Computed values

Pb2Ge3 in No. 160
functional: r2SCAN meta-GGA
density of states within about 0.2 eV of the Fermi energy: 0.139 states/eV per atom

HfPt2Se4Te2 in No. 164
functional: DFT (PBEsol)
remark: doubtful
density of states within about 0.2 eV of the Fermi energy: 0.322 states/eV per atom

LaZn4 in No. 139, on the lattice of LaAu4
functional: HSE12
density of states within about 0.2 eV of the Fermi energy: 0.256 states/eV per atom

Mn2Hg2STe3 in R3m
functional: DFT-LDA
density of states within about 0.2 eV of the Fermi energy: 0.315 states/eV per atom
near-E_F spin polarization: -32.55 %
largest on-site spin moment: 4.213 μB